Computed values

| Crystal | Space group | Theory | Remark | Heat of formation [eV atom⁻¹] | lab value |
|---|---|---|---|---|---|
| BaLuAl4Ge4 | P2/m | r2SCAN | doubtful: it includes the strain energy of another functional's geometry | -0.40 | - |
| Al4Sb3As | P-43m | PBEsol | - | -0.18 | - |
| TiRu2Ir | P4/mmm | optB86b-vdW | doubtful: it includes the strain energy of another functional's geometry | -0.13 | - |
| Sr2TiHfO6 | I4/m | PBE | - | -3.21 | - |
| CuGaO2 | R3m | PBEsol | - | -1.12 | - |
| Pt5CdAs | P4/mmm | PBE | - | -0.24 | - |
| GaAlAsSb | P3m1 | r2SCAN | - | -0.36 | - |
| VSiC2 | P3m1 | LDA | doubtful: it includes the strain energy of another functional's geometry | 0.06 | - |
| In2GaAs3 | P3m1 | PET-MAD-S 1.6 (machine-learned potential) | - | -0.38 | - |
| cubic SrHfO3 | Pm-3m | LDA | - | -3.77 | SrHfO3 (Pnma): formation enthalpy -426.26 kcal/mol, or -3.6969 eV/atom (298 K) |
| In4Te2SeS | Pm | LDA | doubtful: it includes the strain energy of another functional's geometry | -0.34 | - |
| Cd2MgS2Se | Imm2 | PBE | doubtful: it includes the strain energy of another functional's geometry | -0.87 | - |
| CdAg6Cl8 | Fm-3m | PBEsol | - | -0.56 | - |
| NaInTe2 | I4/mcm | MACE-MPA-0 (machine-learned potential) | - | -0.61 | - |
| Al4P3As | Amm2 | PBEsol | - | -0.54 | - |
| Be2Ta3 | P4/mbm | PET-OMat-S (machine-learned potential) | - | -0.18 | - |